compound; case; functional; remark; C_Q(⁷¹Ga) [MHz]; η (EFG)
low-density a-InGaZnO4 model with ρ = 5.53 g·cm⁻³; "Ga atom (neighbours O at 1.80, 1.81, 1.83 and 1.93 Å; nearest metal Ga at 2.85 Å; 1.8 Å from the defect) at an O vacancy (charge +2; the missing O was bonded to 2 Ga and 1 Zn; nearest metals Ga at 1.8 Å, Zn at 2.0 Å, Ga at 2.1 Å, Ga at 3.3 Å and Ga at 3.7 Å)"; HSE06 on r²SCAN geometries; "such values missed their lab check; a learned potential made the glass"; 24.1; 0.57